Task: estimate the HSEsol result for a 2D sheet of InO3Sb [R-3, no. 148] (1-layer-thick film).
Answer: calculated bandgap energy 4.4 eV

Task: estimate the HISS result for the (11-20) surface of NTiZr2 [P63/mmc, no. 194] (7.9-Å-thick slab).
Answer: calculated bandgap energy 0.0 eV

Q: What does HSE give for the (100) surface of CuHg2BS4 [I-4] (8.2 Å film) (remark: doubtful: a missing or small moment may come from starting with too little spin, or none)?
A: The calculated bandgap energy is 0.0 eV.

Q: What does HSEsol give for the (001) surface of GeTe4Y5 [I4/m, no. 87] (9.0-Å-thick slab)?
A: The calculated bandgap energy is 0.0 eV.